## I-42d CuGaS2(110) on Cc Cu2SnS3(010)
r²SCAN+rVV10 with HSE06 band edges results
valence band lineup (CuGaS2 measured from Cu2SnS3): -0.597 eV
conduction band lineup (CuGaS2 measured from Cu2SnS3): 0.984 eV

## NaCl(100) on top of BaF2(111)
r²SCAN+rVV10 with HSE06 band edges results
valence band lineup (NaCl measured from BaF2): 1.80 eV
conduction band lineup (NaCl measured from BaF2): -0.351 eV

## KLaO2(0001) on top of Sr2SnS4(010)
r²SCAN+rVV10 with HSE06 band edges results
valence band lineup (KLaO2 measured from Sr2SnS4): 0.718 eV
conduction band lineup (KLaO2 measured from Sr2SnS4): 2.26 eV

## NaF(100) on top of AlGaAs2(112) [zincblende (110)]
r²SCAN+rVV10 with HSE06 band edges results
valence band lineup (NaF measured from AlGaAs2): -5.05 eV
conduction band lineup (NaF measured from AlGaAs2): 2.03 eV

## Fm-3m CaSe(100) on R-3m RbHoSe2(10-11), fit 2
r²SCAN+rVV10 with HSE06 band edges results
remark: 4f levels left out
valence band lineup (CaSe measured from RbHoSe2): 0.526 eV
conduction band lineup (CaSe measured from RbHoSe2): 0.809 eV

## Fd-3m MgAl2O4(100) on P4mm BaTiO3(100), fit 2
r²SCAN+rVV10 with HSE06 band edges results
valence band lineup (MgAl2O4 measured from BaTiO3): -1.75 eV
conduction band lineup (MgAl2O4 measured from BaTiO3): 2.23 eV

## LiCl(100) on top of MgGeP2(001)
r²SCAN+rVV10 with HSE06 band edges results
valence band lineup (LiCl measured from MgGeP2): -3.48 eV
conduction band lineup (LiCl measured from MgGeP2): 2.33 eV

## BaCl2(100) on top of BaAu2O4(112)
r²SCAN+rVV10 with HSE06 band edges results
valence band lineup (BaCl2 measured from BaAu2O4): -0.461 eV
conduction band lineup (BaCl2 measured from BaAu2O4): 2.78 eV

## monoclinic ZrO2(110) on top of TeO3(11-20)
r²SCAN+rVV10 with HSE06 band edges results
valence band lineup (ZrO2 measured from TeO3): 0.439 eV
conduction band lineup (ZrO2 measured from TeO3): 2.49 eV

## HfS2(0001) on top of zinc-blende BN(110)
r²SCAN+rVV10 with HSE06 band edges results
valence band lineup (HfS2 measured from BN): 1.19 eV
conduction band lineup (HfS2 measured from BN): -2.76 eV

## PbF2(111) on top of triclinic HfZrO4(001) [baddeleyite (001)]
r²SCAN+rVV10 with HSE06 band edges results
valence band lineup (PbF2 measured from HfZrO4): -0.343 eV
conduction band lineup (PbF2 measured from HfZrO4): -0.283 eV

## KMgH3(110) on top of ZnGa2O4(110)
r²SCAN+rVV10 with HSE06 band edges results
valence band lineup (KMgH3 measured from ZnGa2O4): 0.688 eV
conduction band lineup (KMgH3 measured from ZnGa2O4): -0.115 eV

## SnS(100) on top of Si(110), lattice match 2
r²SCAN+rVV10 with HSE06 band edges results
valence band lineup (SnS measured from Si): -0.0747 eV
conduction band lineup (SnS measured from Si): 0.0383 eV

## SiO2(100) (I-42d) on top of BaSnO3(110)
r²SCAN+rVV10 with HSE06 band edges results
valence band lineup (SiO2 measured from BaSnO3): -1.53 eV
conduction band lineup (SiO2 measured from BaSnO3): 3.72 eV

## t-ZrO2(001) on top of ZnSe(100)
r²SCAN+rVV10 with HSE06 band edges results
valence band lineup (ZrO2 measured from ZnSe): -3.86 eV
conduction band lineup (ZrO2 measured from ZnSe): -0.507 eV

## RbI(110) on top of rhombohedral GeTe(11-20)
r²SCAN+rVV10 with HSE06 band edges results
valence band lineup (RbI measured from GeTe): -2.04 eV
conduction band lineup (RbI measured from GeTe): 1.86 eV